We ran rVV10 on Cd3S2Se (C2, monoclinic) and found that its lattice constant a is 7.152 Å, its lattice constant b is 4.078 Å, its lattice constant c is 9.755 Å, its density is 5.606 g/cm³, its mean distance to the nearest neighbour is 2.574 Å and its mean distance from Cd to its 2 nearest neighbours is 2.593 Å.
When Tl3Ga3SeS2Te3 (P1) (at 1 GPa) is calculated with r²SCAN+D3(BJ), the volume is 27.1 Å³ per atom.
We ran r²SCAN+SOC on Mg2La2Pd (I4/mmm, tetragonal) (ε_biax = +3% in the (001) plane) and found that its energy relative to the unstrained cell is 9.254 meV/atom and its mean in-plane stress, positive in tension is 1.695 GPa.
We ran PET-OMAD-S (machine-learned potential) on ZnInAl (P4/nmm) and found that its shear modulus (Hill average) is 23.19 GPa, its Young's modulus (Hill average) is 61.61 GPa, its elastic constant C11 is 88.27 GPa, its elastic constant C12 is 48.01 GPa, its elastic constant C13 is 41.88 GPa and its elastic constant C33 is 97.87 GPa.
We ran optB88-vdW on Mn2CoSn (F-43m, cubic) (under biaxial strain of +2% in the (111) plane, other dimensions fixed) (remark: doubtful: the run may have ended in a false, metastable or unconverged electronic or spin state) and found that its spin polarisation near the Fermi level is -59.78 % and its largest spin moment on one atom is 3.438 μB.
When CuSiSO2 (Pmc21, orthorhombic) (at p = 4 GPa) is calculated with AM05+U+SOC (remark: doubtful), the magnetic moment is 0.08 μB per atom.
When MoCo2 (Immm) (+3% biaxial strain in the (001) plane) is calculated with AM05+SOC, the magnetic moment is 0.48 μB per atom.
When Mg3ZnO4 (Pm-3m) (at 15 GPa) is calculated with PBEsol, the lowest optical phonon at the zone centre (negative if imaginary) is 194.2 cm⁻¹, the mean lattice thermal conductivity at 300 K is 44.46 W/(m K) and the mean lattice thermal conductivity at 300 K with a single isotope of each element is 47.76 W/(m K).
We ran PBEsol on KHSe (Ama2, orthorhombic) and found that its volume is 34.0 Å³ per atom.
We ran r2SCAN on SrGa2P2 (P63/mmc, hexagonal) and found that its density is 4.293 g/cm³, its mean distance to the nearest neighbour is 2.568 Å, its lattice constant a is 3.908 Å, its lattice constant c is 16.90 Å and its mean distance from the Ga site to its 4 nearest neighbours is 2.448 Å.
We ran PBEsol on MoNi3Zn2 (P4/mmm, tetragonal) and found that its formation energy is -0.20 eV per atom.
When Ba2OsBiO6 (R-3) (at 1.5 GPa) is calculated with HISS (remark: not the ground state), the volume is 15.0 Å³ per atom.